DFT results

Calculations on KAsS₂ in #9 with r²SCAN+rVV10 yield a calculated minimum direct band gap of 2.30 eV.